Computed values

Interstitial H (H(i)) in GeAsSe [Pnna] was studied in r2SCAN+rVV10 with HSE06 band edges (remark: a lower state may be missing), where its highest stable defect charge state equals 1 e and its lowest stable net charge equals -1 e.

Within r2SCAN with HSE06 band edges, P incorporated on the Zr sublattice (P(Zr)) in HfZrO4 [Cmmm] (remark: this method missed its lab check) is found to have a highest stable defect charge state of 1 e and a lowest stable net charge of -1 e.

Interstitial Mo (Mo(i)) in B-Nb2O5 [C2/c] was studied in DFT-HSE06 (remark: a lower state may be missing; a further charge may be stable; this method missed its lab check), where its highest stable defect charge state equals 6 e and its lowest stable net charge equals 0.00 e.

Within DFT-HSE06, P incorporated on the Al sublattice (P(Al)) in alpha-Al2O3 [R-3c] (remark: a further charge may be stable) is found to have a highest stable defect charge state of 2 e and a lowest stable net charge of -4 e.

Within DD-RSH-CAM, interstitial W (W(i)) in A-La2O3 (remark: a lower state may be missing; a further charge may be stable; this method missed its lab check) is found to have a highest stable defect charge state of 6 e and a lowest stable net charge of 0.00 e.

Within DFT-HSE06, Hf incorporated on the Zr sublattice (Hf(Zr)) in ZrO2 [Pca21] (remark: the carriers may be the host's own; a charge may not be stable) is found to have a highest stable defect charge state of 2 e.

Hf incorporated on the Ga sublattice (Hf(Ga)) in GaAl7N8 [Cm] (chemically ordered alloy) was studied in r2SCAN with HSE06 band edges (remark: a further charge may be stable; this method missed its lab check), where its highest stable defect charge state equals 1 e and its lowest stable net charge equals 0.00 e.

Within r2SCAN with HSE06 band edges, W incorporated on the Ti sublattice (W(Ti)) in cubic perovskite SrTiO3 (remark: a further charge may be stable) is found to have a highest stable defect charge state of 2 e and a lowest stable net charge of 0.00 e.

Within r2SCAN+rVV10 with HSE06 band edges, Ga on As's site in As2Se3 [C2/m] (on the 4i site with 6 Se neighbours at a mean 2.68 Å) (remark: a charge may not be stable; a further charge may be stable; this method missed its lab check) is found to have a highest stable defect charge state of 0.00 e.

Ce incorporated on the Si sublattice (Ce(Si)) in zinc-blende GeSi [F-43m] was studied in r2SCAN with HSE06 band edges (remark: a further charge may be stable; not checked against measurements), where its highest stable defect charge state equals 1 e and its lowest stable net charge equals -1 e.

Ge incorporated on the Mo sublattice (Ge(Mo)) in 2H-MoSe2 was studied in DD-RSH-CAM, where its highest stable defect charge state equals 0.00 e and its lowest stable net charge equals -2 e.

Zr incorporated on the In sublattice (Zr(In)) in In3AlAs4 [P-43m] (chemically ordered alloy) was studied in r2SCAN+rVV10 with HSE06 band edges (remark: this method missed its lab check), where its highest stable defect charge state equals 1 e and its lowest stable net charge equals 0.00 e.

Interstitial As (As(i)) in rhombohedral YOF was studied in DFT-HSE06 (remark: a lower state may be missing; the guest may have taken a host atom's site; a further charge may be stable; this method missed its lab check), where its highest stable defect charge state equals 5 e and its lowest stable net charge equals -3 e.

substrate-free 1L-GaTe with one adsorbed F atom was studied in DFT-HSE06, where its most positive thermodynamically stable charge equals 1 e and its lower end of the range of stable charges equals -1 e.

Interstitial Li (Li(i)) in rutile SnO2 was studied in r2SCAN with HSE06 band edges (remark: a lower state may be missing), where its highest stable defect charge state equals 1 e and its lowest stable net charge equals 0.00 e.

Interstitial Pt (Pt(i)) in zinc-blende InAs was studied in DD-RSH-CAM (remark: a lower state may be missing; a further charge may be stable; this method missed its lab check), where its highest stable defect charge state equals 1 e and its lowest stable net charge equals 0.00 e.

Within DFT-HSE06, Hf incorporated on the Bi sublattice (Hf(Bi)) in Aurivillius-phase SrBi2Ta2O9 [Cmc21] (remark: a further charge may be stable; this method missed its lab check) is found to have a highest stable defect charge state of 1 e and a lowest stable net charge of 0.00 e.

C incorporated on the O sublattice (C(O)) in rhombohedral BaTiO3 was studied in r2SCAN with HSE06 band edges (remark: a further charge may be stable), where its highest stable defect charge state equals 6 e and its lowest stable net charge equals -2 e.

Er on B's site in hexagonal BN was studied in DFT-HSE06, where its highest stable defect charge state equals 1 e and its lowest stable net charge equals -1 e.

Within DFT-HSE06, C incorporated on the Se sublattice (C(Se)) in 2H-WSe2 (remark: a further charge may be stable) is found to have a highest stable defect charge state of 0.00 e and a lowest stable net charge of -1 e.

Li incorporated on the Si sublattice (Li(Si)) in 3C-SiC [F-43m] was studied in DFT-HSE06, where its highest stable defect charge state equals 1 e.

Within DFT-HSE06, interstitial Ru (Ru(i)) in diamond-cubic Ge [Fd-3m] (remark: a lower state may be missing; this method missed its lab check) is found to have a highest stable defect charge state of 1 e and a lowest stable net charge of -1 e.

Within DFT-HSE06, Na incorporated on the Ge sublattice (Na(Ge)) in rhombohedral GeTe (remark: this method missed its lab check) is found to have a highest stable defect charge state of 0.00 e and a lowest stable net charge of -1 e.

Y incorporated on the Mg sublattice (Y(Mg)) in MgO [Fm-3m] was studied in DFT-HSE06 (remark: a lower state may be missing; a further charge may be stable; this method missed its lab check), where its highest stable defect charge state equals 1 e and its lowest stable net charge equals 0.00 e.

Interstitial Ag (Ag(i)) in w-AlN was studied in DFT-HSE06 (remark: a lower state may be missing; a further charge may be stable; this method missed its lab check), where its highest stable defect charge state equals 2 e and its lowest stable net charge equals -1 e.

Cu incorporated on the Hf sublattice (Cu(Hf)) in HfO2 [Pca21] was studied in r2SCAN with HSE06 band edges (remark: a further charge may be stable; the carriers may be the host's own; a charge may not be stable; this method missed its lab check), where its highest stable defect charge state equals 4 e.

Within DFT-HSE06, C incorporated on the Al sublattice (C(Al)) in rhombohedral LaAlO3 [R-3c] (remark: a further charge may be stable; this method missed its lab check) is found to have a highest stable defect charge state of 1 e and a lowest stable net charge of -1 e.

Within r2SCAN with HSE06 band edges, Sn incorporated on the Ga sublattice (Sn(Ga)) in ZB GaAs (remark: this method missed its lab check) is found to have a highest stable defect charge state of 1 e and a lowest stable net charge of 0.00 e.

Ti on In's site in zinc-blende InP [F-43m] was studied in DFT-HSE06 (remark: this method missed its lab check), where its highest stable defect charge state equals 1 e and its lowest stable net charge equals 0.00 e.

Br incorporated on the O sublattice (Br(O)) in Zn2SnO4 [P4122] (at the 8d position surrounded by 3 Zn and 1 Sn atoms at 2.04 Å on average) was studied in r2SCAN with HSE06 band edges (remark: a further charge may be stable; this method missed its lab check), where its highest stable defect charge state equals 1 e and its lowest stable net charge equals 0.00 e.

Hf incorporated on the Zn sublattice (Hf(Zn)) in cubic ZnSe was studied in r2SCAN with HSE06 band edges (remark: a further charge may be stable), where its highest stable defect charge state equals 2 e and its lowest stable net charge equals 0.00 e.

Si incorporated on the Al sublattice (Si(Al)) in zinc-blende AlAs [F-43m] was studied in r2SCAN with HSE06 band edges (remark: a further charge may be stable; this method missed its lab check), where its highest stable defect charge state equals 1 e and its lowest stable net charge equals 0.00 e.